{"formula": "slab model of the orthorhombic Pca21 Hf0.5Zr0.5O2 (001) surface (free-standing, 2 cation layers)", "case": "pristine surfaces, after in-plane lattice relaxation, polar axis [001], Hf and Zr occupying alternate planes, areas and face polarity assigned from the unrelaxed cut", "xc": "LDA on r2SCAN+rVV10 geometries", "remark": "not checked against measurements", "bulk energy of the parent phase with respect to monoclinic P21/c bulk [meV per cation]": 43.9}
{"formula": "a free-standing (100) film of 8 cation layers cut from tetragonal (P42/nmc) HfO2", "case": "indexed on a 3.6 × 3.6 × 5.2 Å cell, in-plane lattice relaxed, with areas as cut, bare", "xc": "r2SCAN+rVV10", "remark": "not checked against measurements", "bulk energy of the parent phase with respect to monoclinic P21/c bulk [meV per cation]": 127.8}